The Cu_C defect in 4H-silicon carbide in P6_3mc (4H, C k site, +3 charge state, off-center Cu) was studied in DFT (r2SCAN), where its on-site force constant of Cu (softest direction) equals 6.6 eV/Å², its on-site force constant of Cu (intermediate direction) equals 6.6 eV/Å² and its on-site force constant of Cu (stiffest direction) equals 11.6 eV/Å².